DFT results

Ca2ZrSnP3N in Pm / HSE06 hybrid DFT / computed band gap 0.00 eV
AlSiO3, (10-10) thin film, slab thickness of about 8 Å, indexed in the ordered cell, O atoms nearest the surface replaced with Se / DFT (PBEsol) / computed band gap 2.20 eV
ordered Ga0.2Al0.8As0.2Sb0.8 in Imm2, (100) surface plane, film thickness 8.6 Å / vdW-DF3-opt1 / computed band gap 0.86 eV
Sn4Cd5PbSe2Te8 in Amm2 / HSE06 hybrid DFT / computed band gap 0.00 eV